- RhCoLu2O6 [P21/c, monoclinic]: HSE06 ΔEf -2.40 eV atom⁻¹